Calculated properties

## alpha-quartz silica, Hf$_{Si}$-S$_{O}$ pair, charge +1, spin 1/2, about C1 symmetry, nucleus: S with 1 Si at 2.13 Å and 1 Hf at 2.74 Å, part of the defect and with the most spin
HSE06 results
remark: the isotropic part lacks core polarization
smallest-magnitude principal component of A(³³S): -63.3 MHz
principal component of A(³³S) with the second-largest magnitude: -65.0 MHz
³³S principal hyperfine coupling constant of largest magnitude: 188 MHz